Computed values

Task: estimate the PET-OMAD-S (machine-learned potential) result for MgCdZnS3 (space group Cm).
Answer: shear modulus (Hill average) 20.91 GPa, Young's modulus (Hill average) 56.47 GPa, Poisson's ratio (Hill average) 0.351, longitudinal speed of sound in a polycrystal 4.926 km/s, transverse speed of sound in a polycrystal 2.363 km/s and elastic Debye temperature 282.1 K

Q: What does HSE03 give for CoNi5 intermetallic (space group P4/mmm) (-0.8% strain applied along the [110] axis) (remark: doubtful: this method may have relaxed the cell to another structure than the given one)?
A: The energy relative to the unstrained cell is 0.285 meV/atom and the uniaxial stress, positive in tension is -0.929 GPa.

Q: What does r2SCAN+D3(BJ) give for Ge2BiSbSe6 (space group R3)?
A: The volume is 27 Å³ per atom.

Q: What does GGA-PBEsol give for CaNiCu4 intermetallic (space group P-6m2)?
A: The energy of formation is -0.1 eV per atom.